HSE06 hybrid DFT gives Nb on Mg's site in MgO in Fm-3m (charge 0, spin 3/2, about Oh symmetry, nucleus: Nb with 6 O at 2.21 Å, part of the defect and with the most spin) (remark: transition-metal guests' couplings missed their lab check; much of the isotropic part may be the PAW potential's error; the PAW potential put a test molecule's isotropic part far off; the orbital term is left out, and may be large) an isotropic ⁹³Nb hyperfine coupling a of -245 MHz.
r2SCAN on HSE06 geometries gives Mg on Hf's site next to Nb on Hf's site in monoclinic HfO2 in P21/c (charge 0, spin 1/2, about C1 symmetry, nucleus: Nb with 7 O at 1.84 to 2.31 Å, part of the defect, 4.24 Å from the atom with the most spin) (remark: transition-metal guests' couplings missed their lab check; this charge is never the stable one; in a test radical the isotropic part was over 25% off the all-electron value) an isotropic ⁹³Nb hyperfine coupling a of 0.19 MHz and an axial ⁹³Nb hyperfine coupling b (A∥ = a + 2b) of 0.14 MHz.
DD-PBE0 on HSE06 geometries predicts that Ga$_{Zr}$–Nb$_{Zr}$ in monoclinic ZrO$_{2}$ (charge -1, spin 1/2, about C1 symmetry, nucleus: Nb with 7 O at 1.99 to 2.28 Å, part of the defect and with the most spin) (remark: transition-metal guests' couplings missed their lab check; much of the isotropic part may be the PAW potential's error; the PAW potential put a test molecule's isotropic part far off; the orbital term is left out, and may be large) has an isotropic ⁹³Nb hyperfine coupling a of -223 MHz.